Simulation summary

formula & system & functional & remark & activation energy offset from ruthenium self-diffusion by vacancy hopping (migration energy difference minus vacancy binding energy) [eV] \\
\hline
In_Ru in a-Ru$_{70}$Ta$_{30}$ & avg. over sites & RPBE on r2SCAN geometries & the same calculation in r2SCAN missed its lab check; a learned potential made the glass; only 2 sites gave a value; sites were chosen for an easy hop of the host's atom & -1.13 \\
Bi_Ru in a-Ru$_{50}$Zr$_{50}$ & avg. over sites & RPBE on r2SCAN geometries & the same calculation in r2SCAN missed its lab check; a learned potential made the glass; only 2 sites gave a value; sites were chosen for an easy hop of the host's atom & -0.68 \\